compound; space group; case; experiment; theory; remark; result
Ti8SnGeN4O2; Imm2; -; -; MACE-MPA-0 (machine-learned potential); -; "polycrystalline transverse sound velocity 3.972 km/s; θD from elastic constants 581.5 K"
Zr5Fe4Co (110); P4/mmm; t_film = 8.8 Å; -; DFT (r2SCAN); -; "mean nearest-neighbour (NN) spacing 2.686 Å; slab thickness between the outermost nuclei 6.918 Å; shortest interatomic distance 2.575 Å"
Ga6Al2Se5S3; P3m1; neutral Se vacancy (site 4 of 5), 48-atom cell, from the pure elements; -; rVV10; -; ΔEf 2.42 eV
SrLaAsS; R3m; -; -; DFT (PBEsol); -; formation energy -1.80 eV/atom
IrSbP; P2_1/c; -; -; SCAN; -; calculated Eg 1.13 eV
Cs2In2As2O; C2/m; -; -; DFT (r2SCAN); -; hole effective mass mh* harmonically averaged over directions 0.718 m_0
Ba2LuBiO6; C2/m; point defect Ge_Bi, 1 of 4 replaced; -; r²SCAN+D3(BJ); -; "total magnetic moment per cell 1 μB; maximum atom-resolved spin moment 0.193 μB"
VPtGa (110); I4mm; t_film = 5.9 Å; -; HSEsol; -; electron work function 4.44 eV
Ti3HfCN3; Amm2; point defect v_N⁰ (next to 1 Hf and 5 Ti), simulation box of 32 atoms; -; DFT (r2SCAN); -; "average outward displacement of the defect's nearest neighbors 0.101 Å; greatest distance moved by any host atom 0.138 Å"
Mg2GaPN4; Pmn2_1; point defect S_N (site 3 of 3), 1 of 16 replaced; -; hybrid DFT (HSE06); -; "calculated width of the largest electronic gap close to EF 2.976 eV; calculated energy separation between the highest filled and lowest empty states 0.000 eV"
NbW2Mo; Fm-3m; (110) surface, 6.7 Å film; -; HSEsol+SOC; -; near-Fermi-level density of states (DOS, window half-width ≈ 0.2 eV) 0.810 states/eV per atom
Co2NiCu3 (11-20); P3m1; t_film = 4.9 Å; -; DFT (r2SCAN); -; magnetic moment 0.76 Bohr magnetons per atom
Ca3Ag2Ga; P4/mmm; -; -; hybrid DFT (HSE06); -; near-Fermi-level density of states (DOS, window half-width ≈ 0.4 eV) 0.481 states/eV per atom
BaMoSbO6 (11-20); P312; t_film = 5.4 Å; -; hybrid DFT (HSE06); doubtful: it includes the strain energy of another functional's geometry; surface energy 0.50 J/m2
Ga5Al3Se7S; P3m1; point defect P_Se (site 3 of 7), 3.57% P-doped; -; DD-r²SCANH; -; "calculated energy separation between the highest filled and lowest empty states 0.962 eV; total magnetic moment per cell 1 μB; maximum atom-resolved spin moment 0.337 μB"
Sr2CaCu2; P4/mbm; -; -; DFT (r2SCAN); -; "lattice parameter a 8.117 Å; cell parameter along the c axis 4.556 Å"
TiNiCu2; -; thin film exposing the (010) face, thickness: approx. 8 Å, indexing: ordered cell, substitution: Pt for outermost Cu; -; mBEEF; doubtful: the cells may differ in a second way, such as a distortion that only some of them made, so their differences needn't come from the stated change; near-Fermi-level density of states (DOS, window half-width ≈ 0.2 eV) 0.678 states/eV per atom
Zr2CoGe2; C2/m; -; -; DFT (r2SCAN); -; near-Fermi-level density of states (DOS, window half-width ≈ 0.4 eV) 0.641 states/eV per atom
AgCu; R-3m; -; -; DFT (r2SCAN); -; formation energy 0.14 eV/atom
HfZrVSe6; R3; -; -; HISS; -; magnetic moment 0.17 Bohr magnetons per atom
Zn6Se5Te; P31m; -; -; hybrid DFT (HSE06); -; "calculated width of the largest electronic gap close to EF 2.290 eV; calculated energy separation between the highest filled and lowest empty states 2.290 eV"
Mg2Cd3S4Se; R3m; -; -; hybrid DFT (HSE06); -; cell volume per atom 25.0 Å³ per atom
Ag2GeS2Se (110); Cmc2_1; t_film = 12.0 Å; -; hybrid DFT (HSE06); -; calculated minimum direct band gap 2.086 eV
VRh2Ga; P4/mmm; -; -; DFT (PBEsol); -; near-Fermi-level density of states (DOS, window half-width ≈ 0.4 eV) 0.665 states/eV per atom
In2Si2O7; C2/m; Nb substituting for Si, 25% Nb; -; AM05; doubtful: the moment doesn't fit the electron count, so bands are partly filled on this k-mesh; "total magnetic moment per cell 0.640 μB; maximum atom-resolved spin moment 0.397 μB"
Pt3Ag5; P4/mmm; point defect v_Ag⁰ (site 1 of 3), 32-site supercell, μ_Pt at the Pt-rich limit; -; TM; doubtful: it includes the strain energy of another functional's geometry; ΔEf 1.23 eV
CdS (cadmium sulfide); R3m; (11-20) slab, t_film = 8.2 Å; CdS (phase not stated): ionisation energy = 7.26 eV (photothreshold); HSE12s; -; VBM depth below vacuum 6.76 eV
YAl6; P4/nbm; point defect La_Y, 1 of 4 replaced; -; DFT (r2SCAN); -; near-Fermi-level density of states (DOS, window half-width ≈ 0.4 eV) 0.262 states/eV per atom
Co2Si3 (0001); P-3m1; t_film = 13.9 Å; -; DFT (PBEsol); -; magnetic moment 0.08 Bohr magnetons per atom
Ag4HgGe2S7; Cc; point defect Cu_Ag (site 2 of 4), 1 of 8 replaced; -; hybrid DFT (HSE06); -; substitution energy E_sub -0.31 eV
behoite (BeH2O2); -; point defect Se_O (site 2 of 2), 1 of 16 replaced; -; hybrid DFT (HSE06); -; "lattice parameter a 4.896 Å; b-axis length 4.696 Å; cell parameter along the c axis 7.292 Å; ⟨dNN⟩ at the dopant site 1.452 Å; volume change per atom 13.98 %"
Sr3ScTa2O9; P-3m1; point defect K_Sr (site 2 of 2), 1 of 6 replaced; -; hybrid DFT (HSE06); -; substitution energy E_sub 0.35 eV